Simulation summary

We ran r²SCAN+rVV10 on Ga-doped polar orthorhombic Hf0.5Zr0.5O2 (Pca2₁) with Ga on 6.25% of cation sites and charge-compensating vacancies on 1.56% of O sites (stress-free, one quasi-random Hf15Zr15Ga2O63 cell) and found that its Born effective charge Z* of Ga (average) is 3.49 e, its Born effective charge Z* of Hf (average) is 5.21 e, its Born effective charge Z* of Zr (average) is 5.30 e and its Born effective charge Z* of O (average) is -2.61 e.

When a P-for-Al substitution in AlAs (charge +2, no free-carrier scattering, 1e20 defects/cm³) is calculated with r²SCAN + T-matrix and Boltzmann transport (remark: this method missed its lab check on dopants that give free carriers), the κ_lat at 300 K with the defects modeled as pure mass disorder is 99.6 W m⁻¹ K⁻¹.

We ran r2SCAN on a Si-for-Y substitution in bixbyite O3Y2 (charge +1, on the Y site with 6 O at 2.25 to 2.33 Å) and found that its ⟨q_Bader⟩ over 2 Y atoms at 4.0 Å from the defect centre is 2.19 e.

We ran r²SCAN with HSE06 band edges on the B interstitial in tetragonal O2Zr (with chemical potentials relative to the elements of 0 eV for B) (remark: a lower state may be missing; not checked against measurements) and found that its defect formation energy ΔHD,q (q = +3, EF = EV) is -9.87 eV, its defect formation energy ΔHD,q (q = +1, EF = EV) is 0.15 eV, its defect formation energy ΔHD,q (q = 0, EF = EV) is 4.97 eV, its defect formation energy ΔHD,q (q = -1, EF = EV) is 9.43 eV and its defect formation enthalpy with the Fermi energy at midgap is -1.31 eV.

We ran PBEsol ΔSCF on r²SCAN+rVV10 geometries on a C atom (bonded to 3 H and Si; one of 3 alike) of intact adsorbed SiMe3(NMe2) on clean Si(100)-p(2×2) with buckled dimers (coverage 0.85 per nm²) (remark: not checked against measurements) and found that its C 1s core-level shift relative to C bonded to 3 H and one Si in gas-phase SiMe3(NMe2) is -0.12 eV.

We ran ωB97M-V//PBE0-D3(BJ) on the gas-phase reaction Al(CH3CH(CH3)O)(N(CH3)2)2 → Al(CH3CH(CH2)O)(N(CH3)2) + HN(CH3)2 (remark: this method missed its lab check on main-group barriers; the saddle lies below the separated products) and found that its activation enthalpy ΔH‡ at 298 K, one step is 162.8 kJ mol⁻¹.

We ran LAK + defect scattering theory on chlorine displaced off-center from the aluminum lattice site in Al3Zr [Pm-3m] (remark: not checked against measurements) and found that its residual resistivity increase per at.% of defects, dilute limit is 16.5 μΩ cm per at.%.

We ran r²SCAN+rVV10//rev-vdW-DF2 on decomposition of surface-bound SiIOH to SiOH* and I* on Ru/Si-terminated CsCl-type RuSi (110) (remark: not checked against measurements) and found that its reaction energy at infinite separation of the adsorbed species is -0.47 eV.

We ran r²SCAN (VASP) on N interstitial at the (111) intrinsic stacking fault in Al [Fm-3m] (remark: not checked against measurements) and found that its segregation energy for the most stable site in the planar fault, with negative values meaning binding is -0.096 eV.

We ran ωB97M-V//ωB97X-D3(BJ) on the reaction SbO2(OH)(g) + e⁻ → SbO(OH)⁺(g) + O(g) + 2e⁻ (remark: not checked against measurements; unsure, as CCSD(T) disagrees) and found that its thermodynamic threshold energy at 0 K is 11.76 eV.

When wz-AlN:Zn,Si with 16.7% Zn and 16.7% Si as percentages of all cation sites ((0001) film at +3% biaxial strain, one quasi-random Al32Zn8Si8N48 cell) is calculated with r²SCAN+rVV10, the cell volume divided by the number of cation sites is 21.65 Å3, the c/a ratio is 1.539, the internal parameter u averaged over the cell is 0.3870 and the average in-plane normal stress, (σ1 + σ2)/2, tension positive is 12.3 GPa.

We ran r²SCAN + T-matrix and Boltzmann transport on a Re substitutional in cubic diamond (C) (charge -1, no free-carrier scattering, 1e20 defects/cm³) (remark: this method missed its lab check on dopants that give free carriers) and found that its κ_lat at 300 K with the defects modeled as pure mass disorder is 494 W m⁻¹ K⁻¹ and its phonon thermal conductivity at 300 K with defect-induced force-constant changes but no mass difference is 904 W m⁻¹ K⁻¹.